DFT results

Formula  Case  Theory  Remark  Activation energy from the adsorbed state [eV]  ETS − E_products(ads) [eV]  Ea,overall (largest rise from any state to a later one, incl. desorption) [eV]
low quartz SiO2(0001) with 9.7 F per square nanometre  etch step (*O)SiF3 + Cl(g) → *O• + SiClF3(g) (Cl• breaking the last Si-O back bond, from the Si side; once the site has reacted with 1 HF), 1.44 nm² cell  HSE06-D3(BJ)//r2SCAN+rVV10 with a ωB97M-V cluster correction  r2SCAN+rVV10 missed its lab check on barriers; semilocal DFT tends to lower or remove radicals' barriers  1.76  0.56  1.76